First-principles data

sublimation Al2(NMe2)4(Me)2(s) → Al2(NMe2)4(Me)2(g), molecular crystal, SG P21/c, 4 f.u./primitive cell, hypothetical packing from the Ga analog, disordered structure modeled as ordered by rev-vdW-DF2 (remark: this method missed its lab check on differences between like compounds; probably too high, as the crystal has no thermal expansion or disorder) → ΔS_subl (T = 298 K, P = 1 bar) 216 J/(mol K)
solid Cu(C5H2F7N2)2 (C5H2F7N2 has SMILES N=C(C(F)=C([NH-])C(F)(F)F)C(F)(F)F), molecular crystal, SG P21/c, 4 f.u./primitive cell by rev-vdW-DF2 (remark: this method missed its lab check on differences between like compounds; probably too high, as the crystal has no thermal expansion or disorder) → ΔS_subl (T = 298 K, P = 1 bar) 237 J/(mol K)
solid Fe(C5F5)(C5H5) (C5F5 has SMILES Fc1c(F)c(F)[c-](F)c1F), molecular crystal, SG P21/m, 2 f.u./primitive cell by rev-vdW-DF2 (remark: this method missed its lab check on differences between like compounds; probably too high, as the crystal has no thermal expansion or disorder) → ΔS_subl (T = 298 K, P = 1 bar) 179 J/(mol K)
OsF6 in solid form, orthorhombic molecular crystal, Pnma (No. 62), Z = 4 by rev-vdW-DF2 (remark: this method missed its lab check on differences between like compounds; probably too high, as the crystal has no thermal expansion or disorder; the crystal's vibrations may need more k-points; the crystal's electronic state is unsure; a free molecule's electronic state is unsure) → ΔS_subl (T = 298 K, P = 1 bar) 163 J/(mol K)
solid W(C5H8N2)(CO)5 (C5H8N2 has SMILES Cn1[c-][n+](C)cc1), molecular crystal, space group Cc, 4 formula units per primitive cell, hypothetical packing copied from the Cr analogue by rev-vdW-DF2 (remark: this method missed its lab check on differences between like compounds; probably too high, as the crystal has no thermal expansion or disorder) → ΔS_subl (T = 298 K, P = 1 bar) 244 J/(mol K)
Mn(C9H9S)(CO)3 in solid form, molecular crystal, SG P21/m, 2 f.u./primitive cell by rev-vdW-DF2 (remark: this method missed its lab check on differences between like compounds; probably too high, as the crystal has no thermal expansion or disorder) → ΔS_subl (T = 298 K, P = 1 bar) 224 J/(mol K)
the sublimation 1/2 Ga2(C7H10F6NO2)2(Me)4(s) → GaC9F6H16NO2(g) (C7H10F6NO2 has SMILES COCCNCC([O-])(C(F)(F)F)C(F)(F)F), molecular crystal, space group P21/c, 2 formula units per primitive cell, hypothetical packing copied from the In analogue by rev-vdW-DF2 (remark: this method missed its lab check on differences between like compounds; probably too high, as the crystal has no thermal expansion or disorder; the molecule's bonds changed as the crystal relaxed, so its structure may be wrong) → ΔS_subl (T = 298 K, P = 1 bar) 240 J/(mol K)